DFT results

| crystal | space group | system | method | remark | ionization potential [eV] | observed |
|---|---|---|---|---|---|---|
| LuTlPI | R3m | sheet, 2 layers | DFT-PBEsol | doubtful | 5.31 | - |
| rhombohedral SnBiSbTe$_{4}$ | R3m | 2D sheet, 2L | rVV10 | doubtful | 4.99 | - |
| MgZnO2 | Cm | (010) surface, 6.5 Å film | DFT-PBE | - | 5.68 | - |
| AlGaMgO4 | R3m | (11-20) surface, 7.9 Å film | SCAN | - | 6.08 | - |
| monoclinic SnPtS$_{2}$Se$_{2}$ | C2/m | 2D sheet, 2L | PBE+D3(BJ) | - | 5.32 | - |
| rhombohedral SnGe$_{3}$I$_{8}$ | R-3m | 2D sheet, 3L | DFT (LDA) | - | 5.62 | - |
| rock-salt BaSe(001) | - | 9.9 Å thick film | DFT-PBEsol | - | 4.25 | BaSe (cubic, Fm-3m): ionisation energy 4.7 eV (298 K, photoelectric threshold) |
| trigonal indium gallium phosphide InGa$_{2}$P$_{3}$(11-20) | P3m1 | 7.9 Å thick film | HSE06@PBE | - | 5.75 | - |
| In$_{6}$Se$_{3}$Te$_{2}$S | - | 2D sheet | revPBE | doubtful | 5.63 | - |
| hexagonal Y$_{2}$O$_{3}$(11-20) | P-3m1 | 9.2 Å thick film | DFT (LDA) | - | 4.57 | - |
| orthorhombic silver oxide Ag$_{2}$O$_{3}$(010) | Fdd2 | 12.9 Å thick film | PBE+D3 | - | 6.93 | - |
| InGaS2 | R3m | sheet, 2 layers | PBE+D3(BJ) | doubtful | 5.77 | - |
| rock-salt ScN(001) | Fm-3m | 4.5 Å thick film | PW91 | - | 3.08 | - |
| trigonal copper iodide CuI | P3m1 | 2D sheet, 3L | PBE+D3(BJ) | - | 4.73 | CuI (F-43m): ionisation energy 6 eV (photoemission threshold) |
| zinc-blende InSb | F-43m | (110) surface, 9.4 Å film | DFT (LDA) | - | 4.78 | ionisation energy 4.84 eV (single crystal, (110) face, 1x1 surface) |
| orthorhombic In$_{2}$PBr | Pmn2$_{1}$ | 2D sheet, 2L | DFT (LDA) | doubtful: the k-points may have missed a band edge, or a crossing of bands | 5.91 | - |